DFT results

ZrSe3 [P21/m], sheet, 1 layer
functional: PBE+D3(BJ)
electron affinity: 4.9 eV

(010)-oriented ZrSc₂CaO₆ surface [P2₁/c, monoclinic], 5.1 Å thick film
functional: DFT (PBE)
ionization potential: 5.2 eV

rhombohedral molybdenum(IV) sulfide, 2D slab, 1 layer thick
functional: PET-OMat-S+D3(BJ) (machine-learned potential)
energy of formation: -0.9 eV per atom

Ta₂LiNaO₆ [R3, rhombohedral]
functional: PBE0
calculated band gap: 5.8 eV

Sc₂Ge₂SeS₄ [P3m1, trigonal]
functional: rVV10
energy of formation: -1.2 eV per atom

WSeTe [R3m, rhombohedral], 2D slab, N = 4 layers
functional: PBE+D3(BJ)
mean distance to the nearest neighbour: 2.604 Å
height between the outermost atoms: 23.39 Å
mean spacing of the layers: 6.626 Å

W₃S₅Se, 2D slab
functional: DFT (PBE)
remark: doubtful
ionization potential: 5.4 eV

TiPdSi2 [P21/m], (010) surface, 3.5 Å film
functional: DFT (PBEsol)
mean distance to the nearest neighbour: 2.454 Å
distance between the film's outermost nuclei: 2.185 Å
shortest distance between two atoms: 2.318 Å